Simulation summary

Crystal & Space group & System & Method & Remark & Result \\
\hline
CoPdNi3 & Imm2 & - & PBEsol & - & density of electronic states g(E) within roughly 0.2 eV on either side of the Fermi level 1.356 states/eV per atom; spin polarization around the Fermi energy -76.44 %; maximum local spin moment 1.801 μ_B \\
FeCo2S4 & C2/m & - & r²SCAN & doubtful: it relaxed to a cell whose proportions differ from the given one's by over 8% & density of electronic states g(E) within roughly 0.2 eV on either side of the Fermi level 0.443 states/eV per atom; spin polarization around the Fermi energy -38.28 %; GH 54.94 GPa; VRH Young's modulus 125.3 GPa; maximum local spin moment 3.075 μ_B; Voigt-Reuss-Hill Poisson ratio ν_VRH 0.140 \\
RuCu3Al6 & P3m1 & [1-100]–[0001] shear strain: +1.2% & optB88-vdW & - & density of electronic states g(E) within roughly 0.2 eV on either side of the Fermi level 0.203 states/eV per atom \\
CuVAl & I4mm & - & LDA & - & density of electronic states g(E) within roughly 0.2 eV on either side of the Fermi level 0.546 states/eV per atom; average electron speed at the Fermi level 3.279 10⁵ m/s \\
ScFe4Ga & F-43m & parallel spins & WC & - & density of electronic states g(E) within roughly 0.2 eV on either side of the Fermi level 0.668 states/eV per atom; spin polarization around the Fermi energy -17.88 %; maximum local spin moment 1.681 μ_B \\
Sc2SbSe & R-3m & - & BEEF-vdW & - & density of electronic states g(E) within roughly 0.2 eV on either side of the Fermi level 0.495 states/eV per atom; average electron speed at the Fermi level 4.732 10⁵ m/s \\
α-WC & - & +1.2% uniaxial deformation along [1-100] & r²SCAN & - & density of electronic states g(E) within roughly 0.2 eV on either side of the Fermi level 0.134 states/eV per atom; E_strained − E_unstrained 2.923 meV/atom; uniaxial tensile stress (negative in compression) 7.482 GPa \\
WSn2S6 & C2/m & +2% uniaxial deformation along [010] & LDA & - & density of electronic states g(E) within roughly 0.2 eV on either side of the Fermi level 0.478 states/eV per atom \\
L10 TiRh & - & - & LAK & - & density of electronic states g(E) within roughly 0.2 eV on either side of the Fermi level 1.086 states/eV per atom; average electron speed at the Fermi level 3.748 10⁵ m/s \\
In2Ga3As2Bi3 & Imm2 & - & mBEEF & - & density of electronic states g(E) within roughly 0.2 eV on either side of the Fermi level 0.085 states/eV per atom \\
Mg2PdAl & P4/mmm & - & mBEEF & - & density of electronic states g(E) within roughly 0.2 eV on either side of the Fermi level 0.329 states/eV per atom; average electron speed at the Fermi level 9.447 10⁵ m/s \\
Mn3CoNi4 & P4/mmm & +3% (001) biaxial strain, out-of-plane dimension fixed & TASK & - & density of electronic states g(E) within roughly 0.2 eV on either side of the Fermi level 0.520 states/eV per atom; spin polarization around the Fermi energy -48.89 %; maximum local spin moment 3.777 μ_B \\
RuNiCu & Imm2 & pressure: 2.5 GPa & LDA & - & density of electronic states g(E) within roughly 0.2 eV on either side of the Fermi level 1.414 states/eV per atom; average electron speed at the Fermi level 2.159 10⁵ m/s \\
Fe2Ir2Pd3 & R3m & keeping the Fe2Co2Pd3 lattice & HSE06 & - & density of electronic states g(E) within roughly 0.2 eV on either side of the Fermi level 0.454 states/eV per atom; spin polarization around the Fermi energy -31.50 %; maximum local spin moment 3.459 μ_B \\
Cd3In & Pm-3m & +0.8% equibiaxial strain in (001) & r²SCAN-L & - & density of electronic states g(E) within roughly 0.2 eV on either side of the Fermi level 0.362 states/eV per atom; average electron speed at the Fermi level 13.69 10⁵ m/s; half-trace of the in-plane stress tensor (compression negative) 0.530 GPa \\
Cu3AsS3Se & Cm & -2.25% (010) biaxial strain, out-of-plane dimension fixed & MS-PBEl & - & density of electronic states g(E) within roughly 0.2 eV on either side of the Fermi level 0.076 states/eV per atom \\
CdCu4S5 & I-4 & keeping the MnCu4S5 lattice & PBEsol & - & density of electronic states g(E) within roughly 0.2 eV on either side of the Fermi level 0.643 states/eV per atom \\
BaWAs3 & C2/m & - & HSE06 & - & density of electronic states g(E) within roughly 0.2 eV on either side of the Fermi level 0.275 states/eV per atom \\
Ir7RhNi2 & P3m1 & - & optB88-vdW & - & density of electronic states g(E) within roughly 0.2 eV on either side of the Fermi level 1.386 states/eV per atom \\
TaRhCoPt & Pmmm & +1% [001] uniaxial strain, lateral dimensions fixed & LDA & - & density of electronic states g(E) within roughly 0.2 eV on either side of the Fermi level 0.722 states/eV per atom; average electron speed at the Fermi level 2.911 10⁵ m/s; spin polarization around the Fermi energy -2.31 %; maximum local spin moment 0.295 μ_B; E_strained − E_unstrained 1.534 meV/atom; uniaxial tensile stress (negative in compression) 4.524 GPa \\
Ag2AuIn & P4/mmm & - & PBEsol & - & density of electronic states g(E) within roughly 0.2 eV on either side of the Fermi level 0.280 states/eV per atom; average electron speed at the Fermi level 12.57 10⁵ m/s; GH 26.38 GPa; VRH Young's modulus 73.59 GPa; elastic constant C11 137.4 GPa; elastic constant C12 117.8 GPa \\
V3Cr3RhGa & R3 & - & r²SCAN & doubtful: a missing or small moment may come from starting with too little spin, or none & density of electronic states g(E) within roughly 0.2 eV on either side of the Fermi level 1.387 states/eV per atom \\
ikunolite (Bi4S3) & R-3m & - & HLE17 & - & density of electronic states g(E) within roughly 0.2 eV on either side of the Fermi level 0.179 states/eV per atom \\
Rh2MnSe6 & C2/m & - & r²SCAN & - & density of electronic states g(E) within roughly 0.2 eV on either side of the Fermi level 0.300 states/eV per atom; spin polarization around the Fermi energy -6.37 %; maximum local spin moment 2.958 μ_B \\